First-principles data

formula  space group  system  theory  remark  result
aqueous conversion of [Ti(C2O4)(OH)2(H2O)2] (distorted octahedral, singlet, ligand bound by 2 carboxyl O) to [Ti(C2O4)(OH)2(H2O)] (trigonal bipyramidal, singlet, ligand bound by 2 carboxyl O)  -  balanced by liquid water; ligand, in any protonation state: oxalate  ωB97M-V/SMD//B3LYP-D4 with no outer waters  not checked against measurements  change in standard Gibbs free energy at 25 °C 17.0 kJ/mol
gaseous AlH2I  -  name: dihydridoiodoaluminium  ωB97M-V//ωB97X-D3(BJ)  -  VIE 9.80 eV; IE_ad 9.43 eV
bare Ru(0001)  -  C atom (bonded to H, 2 C and Mg; one of 2 alike) of intact adsorbed MgCp2, coverage 0.99 per nm²  r2SCAN on r2SCAN+rVV10 geometries  partly dissociated, with a bond stretched by over 18%  Bader charge on C in the ground state -0.34 e; Bader charge on core-ionised C, counting the hole's positive charge -1.37 e; ΔN_Bader of the adsorbate (core-hole state minus ground state, overestimates charge transfer) 0.78
gas-phase dissociation GaBr3(NHMe2)⁻ → GaBr2(NHMe2)⁻ + Br  -  -  ωB97M-V//ωB97X-D3(BJ)  not checked against measurements  dissociation energy at 0 K 2.24 eV
gas-phase reaction Zn(iPr)Cl → ZnHCl + propene  -  -  transition-state theory on ωB97M(2)//PBE0-D3(BJ)  not checked against measurements  log10 of the HPL rate constant k∞ in s⁻¹ at 200 °C -11.1; log10 of the HPL rate constant k∞ in s⁻¹ at 300 °C -6.8; log10 of the HPL rate constant k∞ in s⁻¹ at 400 °C -3.7
amorphous indium gallium zinc oxide with an atomic ratio of In:Ga:Zn = 3:1:1  -  O atom (neighbours Ga at 1.87 Å (which has 5 O), In at 2.18 Å (5 O), In at 2.25 Å (6 O), In at 2.30 Å (5 O)), melt-quench model no. 3, without defects, 1 eV smearing, energy calibration from the experimental ZnO peak position  LAK with a full core hole on r2SCAN geometries  such values missed their lab check; a learned potential made the glass  rising-edge energy at 0.25 Mb in the O K-edge absorption spectrum 532.05 eV; normalized first moment of the O K-edge XAS spectrum over 528–548 eV 538.41 eV; position of the 1st of 3 absorption peaks at the O K edge 535.5 eV; O K-edge absorption peak energy (2nd of 3 peaks) 538.6 eV; oxygen K-edge NEXAFS peak position (3rd peak out of 3) 547.1 eV
freestanding (001)-oriented Hf₀.₅Zr₀.₅O₂ thin film 6 cation layers thick, cut from the ferroelectric orthorhombic Pca2_1 phase  -  polar axis c, Hf and Zr in alternate planes, with 2 × (OH⁻ added on the positive face and H⁺ added on the negative face) per 26 Å² cell, faces named by its polarization as cut  LDA on r2SCAN+rVV10 geometries  not checked against measurements; the film left that phase as it relaxed, and what it became depends on the search; sensitive to the arrangement of H  electron potential energy in vacuum outside the positive polar surface minus that outside the negative one 0.00 eV
diamond cubic elemental silicon  -  V_Si-C_Si complex, charge -1, spin 1/2, about Cs symmetry, nucleus: C with 3 Si at 1.86 Å, part of the defect, 4.35 Å from the atom with the most spin  PBEsol on HSE06 geometries  -  carbon-13 contact hyperfine coupling 5.95 MHz; anisotropic ¹³C HFC A_aniso (A∥ = A_iso + 2A_aniso) 3.19 MHz; net unpaired spin inside the atomic Voronoi polyhedron 0.035 electrons
cubic GaP (gallium(III) phosphide)  #216  shear displacement of 1/6[112̄] across the (111) slip plane, glide set, p = 2×10²⁰ cm⁻³  LDA on r2SCAN geometries  not checked against measurements  unstable stacking fault energy γ_usf with relaxation only normal to the slip plane 1403 mJ/m²; generalized stacking fault energy (GSFE) at the end of the slip path, relaxed only normal to the fault plane 40.0 mJ/m²
decomposition step of surface-bound cyclic CH₂CH₂CH₂CH₂CH₂CH₂ to cyclic CH₂CH₂CH₂CH₂CH₂CH plus adsorbed H on W(110)  -  -  harmonic transition-state theory on optB88-vdW//rev-vdW-DF2  the same calculation in rev-vdW-DF2 missed its lab check on barriers  log10(kf/s⁻¹) at 200 °C 5.7; log10(kf/s⁻¹) at 300 °C 6.8; log10(kf/s⁻¹) at 400 °C 7.7; log10(k_rev/s⁻¹) at 300 °C, per site at unit coverages 4.5; log10 of the reaction probability per gas-surface collision at 300 °C -2.1
Rh  Fm-3m  free-standing 1.76 nm thick (111) film, 8 atomic layers, with 8 O atoms/nm² adsorbed in an ordered layer on the top face, 300 K, current along [1-21]  RPBE on rescaled r2SCAN geometries  not checked against measurements; functionals differ widely on its moments; for the clean film: the relaxation wasn't fully converged  ballistic conductance relative to the clean film along the same crystal direction 0.904
polar orthorhombic (Pca21) Hf₀.₅Zr₀.₅O₂ with Nb on 6.25% of the cation sites and N on 3.12% of the anion sites  -  fully relaxed at zero stress, one Hf₁₅Zr₁₅Nb₂O₆₂N₂ special quasirandom structure, uniform switching path that exchanges the polar and spacer layers  r2SCAN+rVV10  not checked against measurements; another path to the same state is lower  barrier height for polarization switching 85.5 meV per formula unit
the fourth transition state in the aqueous oxidation of the Ge-Si bond of Ge(OH)3-SiH3 (a cluster model of SiGe) by HO2⁻  -  3 further explicit waters, etchant at 1 mol/L, multistep oxidation; at this point: Si-O breaks and H transfer  ωB97M-V/SMD//B3LYP-D4  -  q_IAO(central Ge) 0.82 e; IAO partial charge of the leaving silicon atom 1.03 e
isolated slab with 8 metal-atom layers built from bulk P42/nmc ZrO₂ in the (100) orientation  -  indexed with a = 3.6 Å, b = 3.6 Å, c = 5.2 Å, 3 × (O → NH) per 37 Å² on each surface  LDA on r2SCAN+rVV10 geometries  not checked against measurements; it may have no barrier to the lower form; rough, as the bare film leaves this phase; only metastable  total-energy change per substitution of NH for O on the bare film, with uptake of NH₃ and release of H₂O (negative when energetically favoured) 1.072 eV
gaseous SnClBr3⁺  -  doublet, cation of: tribromochlorotin  ωB97X-D3(BJ)  -  zero-point vibrational energy 0.103 eV; lowest normal-mode frequency (harmonic) 55 1/cm; harmonic wavenumber of the highest-frequency mode 450 1/cm
reaction Mo((CH3)3CN)2(N(CH3)2)2* → Mo((CH3)3CN)(N(CH3)2)2* + (CH3)3CN* on Mo(110) precovered with 9.1 O per nm²  -  1.75 nm² surface supercell  r2SCAN+rVV10//rev-vdW-DF2  the same calculation in rev-vdW-DF2 missed its lab check on clean surfaces' barriers; the clean surface's cell may differ in width  TS energy shift, covered minus clean surface, gas-referenced 1.64 eV
formation of atomic Cu and SiCl₄ from CuCl and SiCl₃ by gas-phase abstraction  -  -  transition-state theory with Eckart tunneling on ωB97M-V//ωB97X-D3(BJ)  not checked against measurements; in ωB97M-V at 300 °C it's limited by collisions, so only an upper bound; overstated, as the saddle lies below the reactants  log10 of the reaction efficiency k/k_coll at 100 °C in the high-pressure limit 0.0; log10 of the reaction efficiency k/k_coll at 200 °C in the high-pressure limit 0.0; log10 of the reaction efficiency k/k_coll at 300 °C in the high-pressure limit -0.1; log10 of the reaction efficiency k/k_coll at 400 °C in the high-pressure limit -0.3
La-for-Ta substitution in the TaN(001)/a-Al₂O₃/TaN(001) stack (excess O: 4.8 nm⁻²)  -  0.8 Å from the outermost atomic plane of the electrode at interface 1, coordinated by 5 N and 1 O, 8.0×10¹³ cm⁻²  DFT (r2SCAN)  one site in one model; includes a wider rearrangement of the stack; not checked against measurements  formation energy at the electrode's Fermi level (against double hcp La and bcc Ta) -1.73 eV
gas-phase dissociation Zr(OMe)4(CO)⁻ → Zr(OMe)3(CO)⁻ + OCH3  -  -  ωB97M-V//ωB97X-D3(BJ)  not checked against measurements  dissociation energy at 0 K 3.93 eV
gas-phase ion-pair formation e⁻ + GaCl2(OSiMe3) → GaCl2⁻ + OSiMe3⁺ (rearranged) + e⁻  -  -  r2SCAN-D4//ωB97X-D3(BJ)  not checked against measurements  Eth (thermochemical, 0 K) 7.41 eV
amorphous WO₃, OH coverage 4.1 nm⁻² (native WOx model)  -  reaction butanal → C4H7O* + H* (by C-H scission), supercell area 1.46 nm², p_gas = 10 Pa  transition-state theory on rev-vdW-DF2//r2SCAN+rVV10  this method missed its lab check on sticking probabilities; a higher saddle may lie on the way; an unconfirmed saddle; its electronic state is in doubt; one patch of a glass that a learned potential made; the product can fall back, so it assumes a further step that takes 1 s; with estimated vibrations  log10(net TOF / s⁻¹) at 150 °C, without competing reactions -18.2; log10(net TOF / s⁻¹) at 250 °C, without competing reactions -15.1; log10(net TOF / s⁻¹) at 350 °C, without competing reactions -14.4; log10(net TOF / s⁻¹) at 450 °C, without competing reactions -14.4
a-GeSe₂  -  reaction Se-Se + HF → Se-F + H-Se of one molecule with one Se-Se bond, for the bond with the lowest-lying transition state identified  rev-vdW-DF2 on r2SCAN+rVV10 geometries  barely checked against measurements; a learned potential made the glass; probably about 0.2 eV too low, to judge by coupled cluster on molecules  ETS − E(lowest state of the molecule beside the bond) 1.32 eV
cubic GaAs (gallium(III) arsenide)  #216  Te_As at the As core of the 90° Shockley partial dislocation, Burgers vector 1/6⟨112⟩, line along ⟨110⟩, glide plane (111), core structure: glide set, with the double-period reconstruction, one defect per 16.0 Å of line  DFT (r2SCAN)  this method missed its lab check in Si; includes the potential of a charged line, which depends on the cell  segregation energy from the bulk (charge state +1) to the dislocation core (charge state -1), Fermi level at mid-gap, sign chosen so that positive means attraction 0.33 eV; dislocation binding energy of the defect with charge +1, positive if attractive -0.04 eV
O interstitial in amorphous InGaZnO₄ (cooling rate 3 K/ps)  -  at a site where it rests at charge 0 as a peroxide ion, with O bonded to Zn at 2.08 Å, Ga at 2.20 Å, Zn at 2.21 Å, and O bonded to Ga at 1.93 Å, In at 2.20 Å, Fermi level at the conduction band minimum, against ½O2  HSE06 (relaxed in HSE06)  a learned potential made the glass; not checked against measurements, and a related check on crystals missed; one site in one model  formation energy at charge 0 0.74 eV; formation energy at charge -1 -0.04 eV; formation energy at charge -2 -0.76 eV